Simulation summary

Calculations on a surface O atom (bonded to 3 Hf, and to Hf of the adsorbate; 0.4 Å below the adsorbate-free surface's top heavy atom) beside intact adsorbed Hf(NEtMe)4 on clean monoclinic HfO<sub>2</sub>(-111) slab (surface coverage 0.76 nm⁻²) with r²SCAN+rVV10 yield an O-Hf bond length (min) of 2.18 Å, a length of the longest oxygen–hafnium bond of 2.33 Å and an O(surface)-Hf(adsorbate) bond distance of 2.39 Å. With LAK on r²SCAN geometries, we obtain for an In atom (with a share of the trapped electrons; neighbours O at 2.08, 2.13 and 2.17 Å; nearest metal In at 2.84 Å; 1.72 Å from the defect) at an O vacancy (charge 0; the missing O was bonded to 2 In and 2 Zn; nearest metals In at 1.7 Å, In at 2.2 Å, Zn at 2.2 Å, Zn at 2.6 Å and In at 3.4 Å) in amorphous In-Ga-Zn oxide (In:Ga:Zn = 4:2:3) (remark: such values missed their lab check, which had only other elements; a learned potential made the glass) a C_Q (e²qQ/h) of ¹¹⁵In of -223 MHz and an asymmetry parameter of the nuclear quadrupole interaction of 0.49. With r²SCAN, we obtain for wurtzite ZnO with Mg on 66.7% of the cation sites ((0001) film at -2% biaxial strain, one quasi-random Mg32Zn16O48 cell, uniform polarization reversal through the layered hexagonal structure) a P<sub>s</sub> = ΔP/2 along the c axis of 87.6 μC/cm². With r²SCAN+rVV10, we obtain for the reaction phenol → OPh* + H* (by O-H scission) on bare Ru(0001) (1.01 nm² cell) (remark: this method missed its lab check on barriers) an E<sub>a</sub> from the adsorbed state of 0.41 eV and a transition-state energy referenced to the reactants at infinite separation of -2.51 eV. Calculations on the reaction O-[C5H15N2Si]* + HfCl4 → O-HfCl3* + [C5H15N2Si]Cl at a full inhibitor layer of tris(dimethylamino)(methyl)silane (bound by SiMe(NMe2)3 + H* → SiC5H15N2* + C2H7N; 1.4 per nm²), less one molecule per cell, on amorphous SiO2 with 4.1 OH per nm² (1.45 nm² cell, gas at 10 Pa) with transition-state theory on rev-vdW-DF2//r²SCAN+rVV10 (remark: not checked against measurements; one patch of a glass that a learned potential made; the slab has a lower form; with estimated vibrations) yield a log10 of the net rate per site in s⁻¹ at 150 °C, ignoring competing reactions of -8.3, a log10 of the net rate per site in s⁻¹ at 250 °C, ignoring competing reactions of -6.5 and a log10 of the net rate per site in s⁻¹ at 350 °C, ignoring competing reactions of -5.6. Calculations on the reaction Ni(iPr-amd)2* → Ni(CH3CH(CH3)NC(CH3)NC(CH3)CH3)(iPr-amd)* + H* on Ni-terminated δ-Ni2Si(100) (axes b < a < c) (iPr-amd: N,N'-diisopropylacetamidinate) with rev-vdW-DF2 (remark: this method puts whole depositions too far uphill) yield an energy of reaction with all species adsorbed separately of -0.75 eV. With PBEsol (partly with r²SCAN force constants) + T-matrix, we obtain for a H substitutional in diamond cubic Si [Fd-3m, cubic] (relaxed off-site H, interstitial–vacancy-like configuration, defect charge +1) (remark: not checked against measurements; from a small supercell, whose images affect the defect strongly; rough, as an atom is too loosely held to be harmonic; sensitive to a small gap between the defect's levels) a ν<sub>res</sub> for phonon scattering of 1.2 THz. With r²SCAN, we obtain for a Ga atom (bonded to 4 O; 3.73 Å from the defect) at an O vacancy holding one H (charge +1; as H on metal; the missing O was bonded to 2 Ga and 1 Zn; nearest metals Ga at 1.8 Å, Zn at 1.9 Å, Zn at 2.5 Å, Ga at 3.2 Å and Zn at 3.6 Å) in amorphous GaZnO_x (Ga/Zn = 1/2) (remark: not checked against measurements; a learned potential made the glass; includes a lasting rearrangement of the glass; without the cell's charged background, about 0.2 eV higher per unit of positive charge; with the core hole its sign may differ) a Ga 1s binding energy shift without final-state effects, relative to the Ga average in the defect-free film of 0.04 eV and a Ga 1s binding energy shift without final-state effects, relative to the same atom in the absence of the defect of -0.17 eV. Calculations on an O atom (bonded to 2 Al at 1.73 to 1.78 Å and 1 Zn at 2.10 Å; 2.6 Å from the defect's centre; 0.2 Å into the amorphous InGaZn4O7 from the interface) at C on O's site with added H (charge -1; 1.6 Å into the amorphous InGaZn4O7 from the interface) in a stack of amorphous Al<sub>2</sub>O<sub>3</sub> on an amorphous InGaZn<sub>4</sub>O<sub>7</sub> substrate with r²SCAN ΔSCF on HSE06 geometries (remark: atoms' shifts narrowly missed their lab check; one small model of the interface; a lower structure may be missing) yield an O 1s core-level shift relative to the same atom in the defect-free structure of -0.67 eV. Calculations on an O atom (neighbours Ga at 1.84 Å (which has 4 O), Zn at 2.06 Å (5 O), Zn at 2.08 Å (5 O), Zn at 2.15 Å (4 O)) in amorphous 1:1:2 indium-gallium-zinc oxide (sample 3, generated by quenching, no defect introduced) with HSE06 ΔSCF on r²SCAN geometries (remark: not checked against measurements; a learned potential made the glass) yield a ΔBE(O 1s) relative to the O mean in the defect-free film of 0.05 eV. Calculations on gaseous HCO (name: formyl radical) with ωB97X-D3(BJ) yield a ZPE of 0.359 eV. Calculations on the O-precovered (12.1 atoms/nm²) Si termination of tetragonal MoSi<sub>2</sub>(112) with one H adatom added (surface cell area 1.24 nm²) with rev-vdW-DF2 (remark: the surface itself rearranges; the layer has a lower arrangement that the search missed; may include a further rebuilding of the surface) yield a Bader charge on the adsorbate (net) of -0.39 e, an adsorption-induced work function change of 0.05 eV and a largest harmonic frequency of the adsorbed species of 1680 cm-1. With scalar-relativistic r²SCAN, we obtain for the Sn–Sb pair (neutral atoms, isolated) (μ < 0 if Sb is δ−, lowest-energy electronic solution found) an electric dipole moment at an internuclear distance of 0.8 Å of -0.12 D, an electric dipole moment at an internuclear distance of 0.9 Å of 0.06 D, an electric dipole moment at an internuclear distance of 1 Å of 0.19 D, an electric dipole moment at an internuclear distance of 1.1 Å of 0.26 D, an electric dipole moment at an internuclear distance of 1.2 Å of 0.21 D and an electric dipole moment at an internuclear distance of 1.3 Å of 0.11 D. Calculations on an O atom (bonded to 2 Ga and 1 Zn; 3.84 Å from the defect) at an O vacancy holding two H (charge +2; as one H on metal and a hydroxyl; the missing O was bonded to 1 In, 1 Ga and 2 Zn; nearest metals Ga at 1.7 Å, Zn at 2.1 Å, Zn at 2.3 Å, In at 2.8 Å and Ga at 3.5 Å) in amorphous 1:3:2 indium-gallium-zinc oxide with r²SCAN (remark: such values missed their lab check; a learned potential made the glass) yield a ¹⁷O quadrupole coupling constant (C_Q) of 5.43 MHz and an asymmetry parameter of the nuclear quadrupole interaction of 0.46. With PBE0-D3(BJ)/SMD//B3LYP-D4 with no outer waters, we obtain for the aqueous conversion of [Co(C2H7NO)(H2O)4]²⁺ (octahedral, quartet, ligand bound by 1 alcohol OH and 1 amine N, protonated at coordinated alcohol O) to [Co(C2H7NO)(H2O)5]²⁺ (octahedral, quartet, ligand bound by 1 amine N, protonated at alcohol O) (balanced by liquid water; ligand, in any protonation state: ethanolamine) (remark: not checked against measurements) a ΔG° at 25 °C of 19.9 kJ/mol. Calculations on a Ga dangling bond (backed by three N) near the interface of SiO2 on the polar faces of GaN (0.7 Å into the GaN from interface 1, the Ga face, (0001), of GaN against SiO2, total charge 0, reaction: Ga-H + HF → Ga-F + H2) with r²SCAN+rVV10 (remark: one path at one site in one model; the H2 is bound to the site; an end point may not be fully relaxed; more than one step, with one saddle converged; the path dips below its end; not checked against measurements) yield a reverse reaction barrier of 0.94 eV. With harmonic transition-state theory on RPBE//rev-vdW-DF2, we obtain for Mo(CH<sub>2</sub>CHCH<sub>2</sub>)<sub>4</sub>(ads) → Mo(CH<sub>2</sub>CHCH<sub>2</sub>)<sub>3</sub>(ads) + CH<sub>2</sub>CHCH<sub>2</sub>(ads) on Mo(110) a log10(k<sub>f</sub>/s⁻¹) at 200 °C of 7.7, a log10(k<sub>f</sub>/s⁻¹) at 300 °C of 8.6, a log10(k<sub>f</sub>/s⁻¹) at 400 °C of 9.3, a log10 of the reverse rate constant in s⁻¹ at 300 °C, per site at unit coverages of -22.2 and a log10 of the reactive sticking coefficient at 300 °C of -3.2. Calculations on the elementary step AlH(CH<sub>3</sub>)<sub>2</sub>Cl* → AlH(CH<sub>3</sub>)<sub>2</sub>* + Cl* at the Al/Ir-terminated (110) surface of IrAl with optB88-vdW//rev-vdW-DF2 (remark: this method puts whole depositions too far uphill; a bond is so stretched that an adsorbate may be little more than its pieces) yield an energy of reaction with all species adsorbed separately of 0.19 eV. Calculations on CH<sub>2</sub>C(a) → CHC(a) + H(a) on the Si-terminated (112) face of the tetragonal polymorph of WSi<sub>2</sub> with harmonic transition-state theory on optB88-vdW//rev-vdW-DF2 (remark: the same calculation in rev-vdW-DF2 missed its lab check on barriers; the surface itself rearranges) yield a log10(k<sub>f</sub>/s⁻¹) at 200 °C of 2.4, a log10(k<sub>f</sub>/s⁻¹) at 300 °C of 4.2 and a log10(k<sub>f</sub>/s⁻¹) at 400 °C of 5.5. Calculations on the gas-phase reaction MoO2Br2 + Si(OH)(CH3)(OSiH3)2 → MoO2(OSi(CH3)(OSiH3)2)Br + HBr (second reactant: a molecular model of a silanol beside a methyl; surface modeled: a low-k organosilicate) with transition-state theory with Eckart tunneling on PW6B95-D3(BJ)//ωB97X-D3(BJ) (remark: not checked against measurements) yield a log₁₀ of the rate coefficient in cm³ molecule⁻¹ s⁻¹ at 100 °C in the high-pressure limit of -20.5, a log₁₀ of the rate coefficient in cm³ molecule⁻¹ s⁻¹ at 200 °C in the high-pressure limit of -19.8, a log₁₀ of the rate coefficient in cm³ molecule⁻¹ s⁻¹ at 300 °C in the high-pressure limit of -19.3 and a log₁₀ of the rate coefficient in cm³ molecule⁻¹ s⁻¹ at 400 °C in the high-pressure limit of -19.0. With ωB97M(2)//PBE0-D3(BJ), we obtain for the gas-phase reaction [La(OiPr)3]2 → 2 La(OiPr)3 (remark: not checked against measurements) a heat of dissociation at 298 K of 239.3 kJ/mol. Calculations on the gas-phase reaction Ni(CO)3(SMe2) → Ni(CO)3 + Me2S with a collision-limit estimate on ωB97M(2)//PBE0-D3(BJ) (remark: not checked against measurements) yield a log10 of the upper limit to the high-pressure-limit rate constant (s⁻¹) at 200 °C of 4.4, a log10 of the upper limit to the high-pressure-limit rate constant (s⁻¹) at 300 °C of 6.8 and a log10 of the upper limit to the high-pressure-limit rate constant (s⁻¹) at 400 °C of 8.5. Calculations on TS1 for Si–Ge bond cleavage in SiH(GeH<sub>3</sub>)(SiH<sub>3</sub>)-GeH<sub>3</sub> (SiGe cluster model) by aqueous HF<sub>2</sub>⁻ (3 further explicit waters, etchant at 1 mol/L, associative path; at this point: Si-F forms) with ωB97M-V/SMD//B3LYP-D4 yield a Si-Ge Wiberg bond order (bond to the leaving group) of 0.97, an IAO-derived charge of the silicon center of 0.33 e, a charge of the departing Ge atom in the intrinsic atomic orbital basis of 0.21 e and a Wiberg bond index (WBI) for the incipient Si–F bond of 0.19. Calculations on an O atom (bonded to 1 In, 1 Ga and 1 Zn; 3.29 Å from the defect) at an O vacancy (charge +2; the missing O was bonded to 2 In, 1 Ga and 1 Zn; nearest metals In at 2.0 Å, Zn at 2.1 Å, Ga at 2.3 Å, In at 2.8 Å and In at 2.8 Å) in amorphous InGaZnO4 (cooled at 3 K/ps) with r²SCAN (remark: such values missed their lab check; a learned potential made the glass; includes a lasting rearrangement of the glass) yield a ¹⁷O quadrupole coupling constant (C_Q) of 5.54 MHz and an asymmetry parameter of the nuclear quadrupole interaction of 0.23. Calculations on a Cu atom occupying a Ti lattice site in anatase (TiO<sub>2</sub>) (charge -1, spin 1, about D2d symmetry, nucleus: O with 2 Ti at 1.88 to 1.94 Å and 1 Cu at 1.96 Å, 1.96 Å from the atom with the most spin, mean of 4 alike) with PBEsol on HSE06 geometries yield a ¹⁷O isotropic hyperfine coupling constant of -30.0 MHz, a ¹⁷O anisotropic hfi parameter (A∥ − a)/2 of -10.2 MHz, a C<sub>Q</sub>(¹⁷O) of -3.56 MHz and an atomic spin population (Voronoi partitioning) of 0.128 electrons. With rev-vdW-DF2//r²SCAN+rVV10, we obtain for the reaction N-[C3H7Cl2Si]* + Ru(EtCp)2 → N-Ru(EtCp)* + [C3H7Cl2Si]EtCp (Ru(EtCp)2 = bis(ethylcyclopentadienyl)ruthenium) at a full inhibitor layer of trichloro(propyl)silane (bound by Si(nPr)Cl3 + H* → SiC3H7Cl2* + HCl; 2.6 per nm²), less one molecule per cell, on amorphous Si3N4 with 4.3 NH2 and 4.3 NH per nm² (1.16 nm² cell) (remark: not checked against measurements; a spectator ligand has slipped on or left its metal; from a constrained structure, not a true saddle; its edge-sharing tetrahedra may be unusually reactive; one patch of a glass that a learned potential made; the slab has a lower form) a transition-state energy referenced to the reactants at infinite separation of 3.03 eV and an E<sub>a</sub> from the adsorbed state of 3.70 eV. With scalar-relativistic MP2, we obtain for the Ne–Ge pair (neutral atoms, isolated) (vs. E<sub>cm</sub>, classical scattering on the repulsive part of V(r), lowest state found) (remark: not checked against measurements) a transport cross section at 100 eV of 2.71 Å². Calculations on pseudomorphic Ir on Os(0001) (3 monolayers) with r²SCAN+rVV10 yield a Φ of 5.64 eV, a minimum first-layer–substrate Os distance of 2.69 Å, an atoms-in-molecules (AIM) charge per atom of the first layer of -0.09 e, an absolute Hirshfeld spin moment per atom of the top layer of 0.00 μ_B and a surface-layer d-band centre with respect to the Fermi level of -2.30 eV. With r²SCAN+rVV10, we obtain for SiH2(NMe2)2 adsorbed on bare Cu(111) (coverage 1.14 × 10¹⁴ cm⁻², molecular state) (remark: this method missed its lab check) an adsorption energy E<sub>ads</sub> (negative = exothermic) of -1.53 eV. Calculations on an isolated pair of neutral Mg and Rh atoms (lowest electronic state found, classical scattering by the repulsive part of the potential, Mg striking Rh at rest, by laboratory energy) with scalar-relativistic r²SCAN (remark: not checked against measurements) yield a nuclear stopping cross-section ε<sub>n</sub> at an incident energy of 124 eV of 134 eV Å², a nuclear stopping cross-section ε<sub>n</sub> at an incident energy of 371 eV of 241 eV Å², a nuclear stopping cross-section ε<sub>n</sub> at an incident energy of 1236 eV of 397 eV Å² and a nuclear stopping cross-section ε<sub>n</sub> at an incident energy of 3709 eV of 567 eV Å². Calculations on H<sub>3</sub>PO<sub>4</sub> attack on an In(OH)F(H<sub>2</sub>O)-OIn(OH)<sub>2</sub>(H<sub>2</sub>O) cluster representing In<sub>2</sub>O<sub>3</sub> with In–O bond rupture in aqueous medium (with 3 more explicit water molecules and 1 mol dm⁻³ etchant, entering group attaches to the metal first, not the most favourable route found) with ωB97M-V/C-PCM//B3LYP-D4 (remark: this method missed its lab check; the metal has fewer neighbors than in many solids, so may react far more easily than its film; the metal may hold too few waters; ωB97M-V's barriers on metals are below measured ones; forms with a further bridge, which can be much lower, were left out) yield a Gibbs energy of activation at 25 °C taken as the largest increase from the reactants or any preceding minimum of 73.3 kJ/mol. With one-shot HSE06 on r²SCAN+rVV10 orbitals and geometries, we obtain for an unsupported (111) nanosheet comprising 5 cationic layers of orthorhombic Pca21-Hf<sub>0.5</sub>Zr<sub>0.5</sub>O<sub>2</sub> (polar axis [001], Hf planes alternating with Zr planes, adsorbed F⁻ (positive face) and F on O sites (negative face), each at a coverage of 2 per 45 Å²) (remark: not checked against measurements) an energy of the parent bulk crystal relative to the bulk monoclinic (P21/c) phase of 66.1 meV per cation.